First-principles data

Formula, Method, Remark, Result
two-layer Ti2AsTe2, r2SCAN+rVV10, this method failed a lab check: work of separation, work of separation 0.367 J/m^2
K(111) [Im-3m] on a Sb(0001) [R-3m] substrate, r2SCAN+rVV10, -, work of separation 0.652 J/m^2; minimum interfacial distance 3.54 Å; contact potential difference -2.02 eV
Ta2C(0001) [P-3m1] on a Si2N2O(110) [Cmc21] substrate, r2SCAN+rVV10, this method failed a lab check: work of separation, work of separation 2.79 J/m^2
"ZnAl2O4(100) [Fd-3m] on a NbFeSb(100) [F-43m] substrate, lattice match 2", r2SCAN+rVV10, -, work of separation 2.55 J/m^2; minimum interfacial distance 1.94 Å; interface dipole Δ 1.07 eV
PdAs2(100) [Pa-3] on an Au(111) [Fm-3m] substrate, r2SCAN+rVV10, -, work of separation 1.72 J/m^2; minimum interfacial distance 2.44 Å; contact potential difference -0.0994 eV
ZrIr3(111) [Pm-3m] on a Hf3Al3C5(0001) [P63/mmc] substrate, r2SCAN+rVV10, -, work of separation 4.17 J/m^2; minimum interfacial distance 2.48 Å; contact potential difference 1.42 eV
BP(110) [F-43m] on a Ga2Te5(101) [I4/m] substrate, r2SCAN+rVV10, -, work of separation 1.08 J/m^2; minimum interfacial distance 2.11 Å; interface dipole Δ 0.471 eV
WSe2(0001) [P63/mmc] on a K2SO4(100) [Pnma] substrate, r2SCAN+rVV10, -, work of separation 0.188 J/m^2; minimum interfacial distance 3.32 Å; interface dipole Δ 0.288 eV